Calculated properties

formula	symmetry	case	theory	spread of the adsorption energy of H over BEEF-vdW's ensemble [eV]	spread of the adsorption energy of N over BEEF-vdW's ensemble [eV]	spread of the adsorption energy of H less that of N over BEEF-vdW's ensemble [eV]
MoMn7As4(001)	P4mm	slab: large	the study of adsorption in BEEF-vdW (on RPBE's structures)	0.12	0.32	0.24